crystal & symmetry & system & method & remark & result \\
\hline
CO2 & Pbcn & at 1 GPa & GLLB-SC & doubtful & hole mass (harmonic mean over directions) 3.334 m_e \\
Os5Sn2Si & I4/mmm & - & HSE06 & - & calculated band gap 0.00 eV \\